We ran HISS on the (010) surface of Bi2O3 in Pbcn (5.2 Å film) and found that its calculated minimum direct band gap is 4.569 eV. Experimentally, bulk Bi2O3 (β, tetragonal, P-421c) has a band gap of 2.58 eV.